crystal	symmetry	case	functional	remark	result
diffusion of the interstitial C along the coincidence interface of Si-terminated CoSi2(111) with β-Si3N4(0001)	-	matched at 4:1 surface cells, rotated by 0°, Si3N4 strained by -1.2% and -1.2%	RPBE	the same calculation in r2SCAN missed its lab check; an idealized interface; depends on the coverage, as the cell is narrow	migration barrier (along [-101]) 1.46 eV; migration barrier (along [1-21]) 1.46 eV
gaseous Cu(acac)(C2H4)	-	name: (acetylacetonato)(ethylene)copper	binary-encounter-Bethe (BEB) theory on G0W0 levels//ωB97X-D3(BJ)	not checked against measurements	peak total electron-impact ionization cross section 25.0 Å²; electron energy at the peak of the ionization cross section 86 eV
amorphous Si3N4 surface terminated with 4.3 NH2 and 4.3 NH groups per nm²	-	band of the rock of CH3 bonded to N (the 3rd highest in wavenumber of 4 such; 3 modes per cell) at the reacting site after the step N-H* + Hf(NMe2)4 → N-Hf(NMe2)3* + HNMe2, 1.2 nm² surface cell	GGA-PBEsol	such values missed their lab check in r2SCAN+rVV10; one small patch, and a learned potential made the glass; the product may have lower forms	harmonic wavenumber (intensity-weighted mean) 1101 cm-1
bare β-Ga2O3 (010) surface	-	Ga atom (in C2H6Ga; bonded to 2 C, and to 2 O of the surface) of reacted GaMe3 (split into C2H6Ga (on O) and CH3 (on Ga)), adsorbed at a surface density of 0.73 × 10¹⁴ per cm²	r2SCAN ΔSCF on r2SCAN+rVV10 geometries	its lab check passed, but had no case like this; the surface is metastable, as it has a lower form; its calibration, in a metal, may not carry over; other products may be lower	core-level Ga 2p3/2 binding energy (from the vacuum level of the adsorbate-free surface, calibrated to one measured line) 1122.91 eV
the gas-phase oxygen transfer Rh(CH2CHCH2)(CO)2 + N2O → RhO(CH2CHCH2)(CO)2 + N2	-	-	ωB97X-D3(BJ)	a species has a lower, rearranged form	reaction entropy at 298 K and 1 bar 4.6 J/(mol K); zero-point contribution to the reaction enthalpy -8.1 kJ/mol
monoclinic HfO2	P21/c	La on Hf's site next to S on O's site, charge +1, on the O site with 3 Hf at 2.04 to 2.14 Å, atom: Hf with 6 O at 2.03 to 2.26 Å and 1 S at 2.52 Å, 2.3 Å from the defect	r²SCAN	-	Bader charge of Hf (ground state) 2.54 e; change in the Bader charge of Hf (from the perfect crystal) -0.11 e
SiO2(101) (α-cristobalite, 4.9 single silanols/nm²)	-	band of the Hf-O stretch of OH bonded to Hf (the lower in wavenumber of 2 such; one mode per cell) at the reacting site after the step O-HfCl2(OH)* + H2O → O-HfCl(OH)2* + HCl (earlier: HfCl4 binds at O-H and loses Cl as HCl, then H2O replaces the grafted group's Cl with OH, releasing HCl), 1.6 nm² surface cell	rev-vdW-DF2	not checked against measurements; the product may have lower forms	infrared intensity (per cell, field normal to the surface) 0.8 km/mol
corundum (alumina)	-	N substituting for O paired with a vacancy on the O sublattice, spin-polarized, total moment 1 μB at charge state +2 and 0 μB at charge state +1, not the lowest-energy structure but a metastable one at charge state +2	DD-r2SCAN	such values missed their lab check	emission width at 0 K (electron capture at charge +2) 0.81 eV; emission width at 0 K (hole capture at charge +1) 0.79 eV